clausthalite (lead monoselenide) | DFT-PBEsol | average lattice thermal conductivity at 300 K: 1.994 W/m·K | average lattice thermal conductivity of the isotopically pure crystal at 300 K: 2.004 W/m·K [observed: thermal conductivity = 0.017 W/(cm K) (298 K, lattice part)]
FeSi-type ruthenium monosilicide in P2₁3 | DFT-PBEsol | V/N: 12.9 Å3/atom